First-principles data

Task: estimate the PET-MAD-S 1.6+D3(BJ) (machine-learned potential) result for orthorhombic tantalum(V) nitride ((001) in-plane biaxial strain of -2%).
Answer: energy relative to the unstrained cell 15.21 meV/atom and mean in-plane stress, positive in tension -9.785 GPa

Q: What does PET-MAD-S 1.6 (machine-learned potential) give for trigonal HfZr2S6 (space group P-3m1) ((10-10) in-plane biaxial strain of -1.2%)?
A: The energy relative to the unstrained cell is 2.464 meV/atom and the mean in-plane stress, positive in tension is -1.786 GPa.

Q: What does DFT (PBE) give for delafossite copper indium oxide (space group R-3m) ((10-10) in-plane biaxial strain of -1.6%)?
A: The energy relative to the unstrained cell is 6.015 meV/atom and the mean in-plane stress, positive in tension is -4.122 GPa.

Task: estimate the DFT (PBEsol) result for trigonal magnesium germanium nitride (space group P3m1) ((0001) biaxial strain, ε∥ = +3%, ε⊥ = 0).
Answer: energy relative to the unstrained cell 21.13 meV/atom and mean in-plane stress, positive in tension 8.977 GPa

Q: What does PET-OMat-S (machine-learned potential) give for CuAu-ordered In0.5Ga0.5Sb (uniaxial strain ∥ [100]: +0.8%)?
A: The energy relative to the unstrained cell is 0.363 meV/atom and the uniaxial stress, positive in tension is 0.440 GPa.

Task: estimate the r2SCAN meta-GGA result for tetragonal ordered W0.5Mo0.5O3 (space group P4/nmm) ((001) biaxial strain, ε∥ = +1%, ε⊥ = 0).
Answer: energy relative to the unstrained cell 4.130 meV/atom and mean in-plane stress, positive in tension 4.987 GPa

Task: estimate the PET-OMAD-S (machine-learned potential) result for GeSi2N4 (space group Cc) (+1% biaxial strain in the (010) plane).
Answer: energy relative to the unstrained cell 2.961 meV/atom and mean in-plane stress, positive in tension 4.672 GPa

Task: estimate the MACE-MPA-0 (machine-learned potential) result for tetragonal ordered Ba0.5Sr0.5ZrO3 (space group P4/mmm) (uniaxial strain ∥ [100]: +0.8%).
Answer: energy relative to the unstrained cell 0.776 meV/atom and uniaxial stress, positive in tension 2.036 GPa